Compound  Space group  Case  Functional  Remark  Result
clean Ru(0001) surface  -  HfCl4 adsorbed on a full inhibitor layer of 1,2,4-triazole (bound by triazole → C2H3N3*; 3.8 per nm²), 1.57 nm² surface unit cell  optB88-vdW//r2SCAN+rVV10  not checked against measurements  non-dissociative adsorption energy (negative if bound) -2.34 eV
surface-fluorinated α-Al₂O₃(0001), 10.2 F nm⁻²  -  reaction Al(OCH3)2* + F* → Al vacancy + AlF(OCH3)2(g) at a top Al atom (originally bonded to 3 F and 3 O), with surface reconstruction, 1.37 nm² surface cell  ωB97M-V//r2SCAN+rVV10  not checked against measurements; the starting site has a lower form; the surface has many rebuilt forms, and lower ones may exist  E_des of the etch product 6.39 eV
a 6-atom Ir cluster on monolayer MoS2  -  lowest form found, unreacted with the surface  GGA-PBEsol  the same calculation in r2SCAN+rVV10 missed its lab check; the program warned about an electronic state  energy required to detach a single atom from the cluster onto the bare surface as an isolated adatom 1.68 eV
4H-SiC  P63mc  interstitial C, 4H polytype, charge -1, spin 1/2, about Cs symmetry, nucleus: Si with 4 C at 1.78 to 1.90 Å, 2.53 Å from the atom with the most spin, mean of 2 alike  PBEsol on HSE06 geometries  the isotropic part lacks core polarization  isotropic part of the ²⁹Si hyperfine tensor -106 MHz; anisotropic ²⁹Si hyperfine constant b (A∥ = a + 2b) -7.26 MHz
gaseous Ru(MeCp)2  -  name: bis(methylcyclopentadienyl)ruthenium  ωB97X-D3(BJ)  -  shortest Ru–C bond length (central atom to ligand) 2.163 angstrom; longest Ru–C distance from the central atom to a ligand 2.169 angstrom; MeCp-Ru-MeCp angle 179 degrees
Si3N4 on the polar faces of GaN  -  N atom (bonded to 4 Si at 1.72 to 1.92 Å; 3.6 Å into the amorphous Si3N4 from the interface at the N face (000-1) of GaN) in a stack  PBEsol ΔSCF on HSE06 geometries  atoms' shifts narrowly missed their lab check; one small model of the interface; includes this model's interface dipole  core-level shift (CLS) of N 1s from its mean binding energy at interior sites of the GaN 0.34 eV; initial-state ΔBE(N 1s) vs. mean line in the GaN interior -0.65 eV; final-state (relaxation) component of the N 1s chemical shift referenced to the mean peak position inside the GaN 0.99 eV
gaseous Te(CF3)2⁺  -  doublet, cation of: bis(trifluoromethyl)tellurium  ωB97X-D3(BJ)  -  q_Hirshfeld(Te) 0.70 e; Hirshfeld charge on each trifluoromethyl ligand 0.15 e; Hirshfeld spin density on Te 0.95; Hirshfeld spin population on each trifluoromethyl ligand 0.02
GaN (space group P63mc) with 1.39% Ge occupancy of the N sites (6.1×10²⁰ Ge atoms per cm³)  -  periodic neutral impurities, r2SCAN lattice of the undoped host, spin-orbit coupling neglected  LAK on r2SCAN geometries  not checked against measurements  shift of the lowest majority-spin VBM-derived level upon doping -0.065 eV; majority-spin VB edge spectral weight in the lowest split component 76 %; shift of the second-lowest majority-spin VBM-derived level upon doping 0.747 eV; VBM spectral weight in the second lowest of its split levels (majority spin) 15 %
gas-phase bond fission of CrO₂H₂ yielding Cr(O)H₂ + O  -  -  r2SCAN-D4//ωB97X-D3(BJ)  not checked against measurements; the double hybrid and the other functionals disagree  0 K bond dissociation energy 5.46 eV
gas-phase reaction Hf(NiPr2)(OMe)3 → Hf(NHiPr)(OMe)3 + propene  -  -  ωB97M-V//PBE0-D3(BJ)  not checked against measurements  reaction enthalpy change, ΔH_rxn (298 K) 69.6 kJ/mol; Gibbs free energy change of the reaction at 298 K and 1 bar 10 kJ/mol; Gibbs free energy change of the reaction at 500 K and 1 bar -31 kJ/mol; Gibbs free energy change of the reaction at 700 K and 1 bar -71 kJ/mol
cubic InRhLi₂  F4̄3m  r2SCAN-relaxed structure  HSE  -  areal ballistic conductance for transport normal to the (001) plane 0.736 ×10¹⁵ S/m²; areal ballistic conductance for transport normal to the (110) plane 0.688 ×10¹⁵ S/m²; areal ballistic conductance for transport normal to the (111) plane 0.696 ×10¹⁵ S/m²
monoclinic HfO₂  -  C-for-O substitution, O site with Hf coordination number 3 and average bond distance 2.08 Å, supercell moment 0 μB for charge +4, 1 μB for charge +3, metastable atomic arrangement for charge +3  HISS  it has rearranged away from the named sites; the host also self-traps holes; such values missed their lab check  Eem for hole capture at q = +3 (vertical, if radiative) 1.86 eV; E_abs for hole photoemission to the valence band from q = +4 (vertical) 4.81 eV
Cu  Fm-3m  interstitial H at the 1/2⟨110⟩ edge dislocation, Burgers vector 1/2⟨110⟩, line along ⟨112⟩, glide plane (111), one defect per 8.7 Å of line  GGA-PBEsol  -  distance between H and its closest neighboring atom at the core 1.78 angstrom; q_Löwdin(H) at the dislocation core -0.35 e; lowest-energy site to core center distance 5.8 angstrom; excess Voronoi volume of its most stable site in the clean dislocation core 4.5 %
gaseous AuMe(C2H4)  -  -  PBE0-D3(BJ)  -  shortest Au-C bond length (center to ligand) 2.039 angstrom; d_max(Au-C), center to ligand 2.221 angstrom; IAO charge on the central Au 0.43 e; atoms-in-molecules (AIM) charge of the central Au atom 0.13 e
non-crystalline In–Ga–Zn oxide with [In]:[Ga]:[Zn] = 2:1:3  -  O atom (bonded to 2 In and 1 Zn; to 3 In and 1 Zn without the defect; 2.79 Å from the defect) at an O vacancy (charge 0; the missing O was bonded to 1 In, 2 Ga and 1 Zn; nearest metals Ga at 1.5 Å, In at 1.9 Å, Zn at 2.0 Å, Ga at 2.4 Å and In at 3.2 Å)  r²SCAN  such values missed their lab check; a learned potential made the glass  nuclear quadrupole coupling constant C_Q of ¹⁷O 3.30 MHz; electric-field-gradient (EFG) asymmetry η 0.77
the reaction CH2NH2* → CH2NH* + H* on Mo(321)  -  -  harmonic transition-state theory on optB88-vdW//rev-vdW-DF2  the same calculation in rev-vdW-DF2 missed its lab check on barriers  base-10 logarithm of the forward reaction rate constant in s⁻¹ at 200 °C 3.2; base-10 logarithm of the forward reaction rate constant in s⁻¹ at 300 °C 4.8; base-10 logarithm of the forward reaction rate constant in s⁻¹ at 400 °C 6.0; log10 of the site-normalized backward rate constant in s⁻¹ at unit coverages, 300 °C -2.5
CHCHCCHC* decomposition to CHCCCHC* + H* on the Si termination of C49-TiSi₂(021) in the a < c < b cell setting  -  -  harmonic transition-state theory on r2SCAN+rVV10//rev-vdW-DF2  the same calculation in rev-vdW-DF2 missed its lab check on barriers; the surface itself rearranges; the saddle has no imaginary mode on a rigid slab  log10 of the site-normalized backward rate constant in s⁻¹ at unit coverages, 300 °C 1.2
GaN  P6₃mc  ordered alloy with Al on 1 of 6 Ga sites, wurtzite phase, neutral Ga₅AlN₆ cell with P31m symmetry, under uniaxial tensile stress in the [0001] direction  r²SCAN  -  ΔV/V0 at 13.6% tensile strain 10.7 %; ΔV/V0 at 15% tensile strain 12.3 %; ΔV/V0 at 17.5% tensile strain 15.7 %
porous organosilicate glass (SiCOH) with two methyl groups to three Si (modelled as Si27C18O45H54)  -  reaction Si-CH3 + HCl → Si-Cl + CH4 of one molecule with one Si-CH3 bond, at one 1.84 Å bond picked as typical, with the attacked Si bonded to 3 O and 1 C, and the leaving C to 3 H and 1 Si at angles of 111°, 111° and 112° to the bond, in the product  r2SCAN+rVV10  the glass is a bond-switching model  Si–Cl_mol distance at the attacked Si 2.05 angstrom
reaction acac* + HI* → Hacac* + I* on Ni(111)  -  Hacac: acetylacetone (enol), acac: acetylacetonate  optB88-vdW//rev-vdW-DF2  the same calculation in rev-vdW-DF2 missed its lab check  reaction barrier referenced to the separately adsorbed reactants 0.05 eV
rhombohedral AlLaO₃  -  pair made of a N-for-O substitution and a Mg-for-Al substitution, charge +3, C1 symmetry, local vibrational mode: the 2nd highest of 2 found about its light atoms, mainly a stretch of O-N  r²SCAN  the defect has a further local mode, which wasn't calculated  fraction of the mode's kinetic energy localized on the defect's N atom 0.57; fractional contribution to the kinetic energy of the mode from one oxygen atom located 1.37 Å from the defect nitrogen 0.30; fractional contribution to the kinetic energy of the mode from one oxygen atom located 1.34 Å from the defect nitrogen 0.08; angle of the mode eigenvector to the crystallographic c axis at the defect's nitrogen atom 82 degrees
anatase TiO2 with 1 In for Ti and 1 P for Ti in 8 formula units  -  lowest arrangement found, stress-free  HSE06 on r2SCAN+rVV10 geometries  the same calculation in r2SCAN+rVV10 missed its lab check; these methods wrongly put other TiO2 phases below rutile  relative phase energy E − E(rutile) -112.2 meV per formula unit
[CrO₂(H₃SiO₄)(OH)] (solvent: water)  -  tetrahedral, singlet, ligand bound by 1 O, protonated at O ×3; ligand, in any protonation state: silicate  ωB97M-V/SMD//B3LYP-D4 with no outer waters  -  Cr-O(ligand) bond order (Wiberg) 0.79; minimum Cr=O Wiberg bond order 1.79; highest Cr–oxo Wiberg bond order 1.81; WBO(Cr–OH) 0.89
monoclinic ZnGaInO₄  P2/m  pair made of a Zn-on-Ga antisite defect and a Sn-for-In substitution, Ga and Zn ordered in rows, charge 0, on the In site with 6 O at 2.17 to 2.23 Å, atom: Sn with 6 O at 2.08 to 2.13 Å, part of the defect  r2SCAN ΔSCF  such values missed their lab check, which had only other elements  Sn 3d XPS chemical shift vs. Sn on the Ga site (q = +1) -0.59 eV; initial-state contribution to the Sn 3d core-level shift relative to substitutional Sn on the Ga site in charge state +1 -0.56 eV; core-hole screening contribution to the Sn 3d binding-energy shift with respect to substitutional Sn_Ga with charge +1 -0.03 eV
β-Si₃N₄(0001) functionalized with NH₂ at 6.0/nm² and NH at 6.0/nm²  -  band of the symmetric N-H stretch of weakly hydrogen-bonded NH2 bonded to Si (3 modes per cell) at the reacting site before the step N-H* + HfCp(NMe2)3 → N-Hf(C5H5)(NMe2)2* + HNMe2, 1.5 nm² supercell  r2SCAN+rVV10  such values missed their lab check in r2SCAN+rVV10; rough for a hydrogen-bonded group  anharmonic frequency (Morse estimate) 3339 cm-1
non-crystalline In–Ga–Zn oxide with [In]:[Ga]:[Zn] = 3:2:1  -  In atom (bonded to 6 O; 3.79 Å from the defect) at an O vacancy (charge 0; the missing O was bonded to 2 In and 1 Zn; nearest metals In at 1.6 Å, In at 2.3 Å, Ga at 2.8 Å, Zn at 2.9 Å and Ga at 3.4 Å)  r²SCAN  not checked against measurements; a learned potential made the glass; with the core hole its sign may differ  initial-state contribution to the In 1s binding energy shift from the average over In atoms in the defect-free film 0.15 eV; change in the atom's initial-state In 1s binding energy on introducing the defect -0.10 eV
silicon (100)-(2×1) with a single hydrogen on each dimer atom  -  etch step (*Si)2(*SiH)SiCl + Cl(g) → Si-Cl-Si, with the radical bridging the two atoms whose bond has parted (Cl• breaking the Si-Si dimer bond), surface unit cell of 1.18 nm²  r2SCAN+rVV10  its electronic state is in doubt; without the halogen atom's spin-orbit coupling  change in zero-point energy from the separated reactants to the product 0.03 eV
tetragonal HfSiO₄  I4₁/amd  Sb-for-Hf substitution, most stable configuration of each charge state  HSE  not checked against measurements  Ω_rel for q = -1 with EF at the valence-band maximum 11.4 Å3; ΔV_rel (q = -1, EF = EC) 7.4 Å3; slope of defect formation energy vs. (001) biaxial tensile strain, charge state -1, Fermi level at VBM -215 meV/%; linear coefficient of E_f(ε) for uniaxial stress in the [100] direction, ε > 0 in tension, charge state -1, εF at the VBM -102 meV/%
Si0.5Ge0.5(100)-(2×1), with one H on each dimer atom  -  etch step (*Si)2GeF2 + HF(g) → (*Si)GeF3 + *SiH (HF breaking the Ge-Si back bond; once the site has reacted with 1 HF), at a site where one Ge atom starts bonded to F at 1.74, F at 1.76, Si at 2.39, Si at 2.39 Å, 1.22 nm² cell  transition-state theory on rev-vdW-DF2//r2SCAN+rVV10  r2SCAN+rVV10 missed its lab check on barriers; one random arrangement of the alloy  lg(r/s⁻¹) per free surface site at 25 °C, starting from the gas at a pressure of 1 Torr -20.0; lg(r/s⁻¹) per free surface site at 250 °C, starting from the gas at a pressure of 1 Torr -10.2; lg(r/s⁻¹) per free surface site at 600 °C, starting from the gas at a pressure of 1 Torr -4.8; common logarithm of the elementary-step rate constant in s⁻¹ at 25 °C, referenced to the adsorbed state -16.4; common logarithm of the elementary-step rate constant in s⁻¹ at 250 °C, referenced to the adsorbed state -4.0; common logarithm of the elementary-step rate constant in s⁻¹ at 600 °C, referenced to the adsorbed state 2.6
amorphous SiO2 with 4.1 OH per nm²  -  reaction MeSO3H → O3SMe* + H* (by O-H scission, opening one of the surface's Si-O bonds; MeSO3H = methanesulfonic acid), 1.45 nm² cell, gas at 10 Pa  transition-state theory on r2SCAN+rVV10  this method missed its lab check on sticking probabilities; a lower path may exist; one patch of a glass that a learned potential made; the product can fall back, so it assumes a further step that takes 1 s; the slab has a lower form; with estimated vibrations  log10 of net reaction events per site per second at 150 °C, disregarding competing reactions -3.7; log10 of net reaction events per site per second at 250 °C, disregarding competing reactions -5.0; log10 of net reaction events per site per second at 350 °C, disregarding competing reactions -6.8; log10 of net reaction events per site per second at 450 °C, disregarding competing reactions -8.1
bare TiN(100) slab  -  recoil ejection of Ti from the surface, Ti knocked outward at 0° to the surface normal, starting 0.16 Å below the highest atom, 5 Ti-N bonds to the substrate, 0.71 nm² supercell at 0 K  r2SCAN molecular dynamics  not checked against measurements; the free atom's calculated spin isn't the real one's  estimated outward translational energy of the desorbed Ti atom after a recoil of 9.442 eV 0.37 eV; estimated outward translational energy of the desorbed Ti atom after a recoil of 13.34 eV 4.13 eV
electron-impact ion-pair formation from gas-phase SiH₂(CO) giving SiH(CO)⁺ and H⁻  -  -  CCSD(T)//ωB97X-D3(BJ)  not checked against measurements  0 K thermochemical threshold energy 10.28 eV